Computed values

compound  case  theory  remark  quadrupole coupling C_Q of ⁶⁷Zn [MHz]
amorphous InGaZnO4 of low density (5.24 g/cm³)  Zn atom (bonded to 4 O; 2.94 Å from the defect) at an O vacancy holding one H (charge +1; as H on metal; the missing O was bonded to 1 In, 1 Ga and 1 Zn; nearest metals Ga at 1.6 Å, Zn at 2.1 Å, In at 2.5 Å, Zn at 3.0 Å and In at 3.6 Å)  LAK on r2SCAN geometries  such values missed their lab check; a learned potential made the glass  27.0
indium zinc oxide (amorphous, 1 In per 3 Zn)  Zn atom (bonded to 4 O; 3.64 Å from the defect) at an O vacancy (charge 0; the missing O was bonded to 2 In and 2 Zn; nearest metals In at 1.4 Å, Zn at 2.1 Å, In at 2.7 Å, Zn at 3.2 Å and Zn at 3.3 Å)  HSE06 on r2SCAN geometries  such values missed their lab check; a learned potential made the glass; includes a lasting rearrangement of the glass  -25.8